First-principles data

a-InGaZnO4 (cooling rate 270 K/ps), O atom (neighbours Zn at 1.98 Å (which has 4 O), Zn at 1.99 Å (5 O), In at 2.04 Å (4 O), Zn at 2.18 Å (4 O); 3.21 Å from the defect) at an O vacancy (charge +2; the missing O was bonded to 2 In and 1 Ga; nearest metals Ga at 1.9 Å, In at 2.4 Å, In at 2.6 Å, Ga at 3.5 Å and Ga at 3.5 Å) by HSE06 on r2SCAN geometries (remark: such values missed their lab check; a learned potential made the glass) => C_Q (e²qQ/h) of ¹⁷O -4.01 MHz, asymmetry parameter η of the electric field gradient tensor 0.73